DFT results

DFT (r2SCAN) gives FeLu [Cmcm] a largest site-resolved magnetic moment of 2.59 μ_B, a saturation magnetisation μ_0M_s of 0.00 T, an abs(P(EF)) of 0.00 % and an E(lowest non-FM order) − E(FM) of -75 meV per magnetic atom.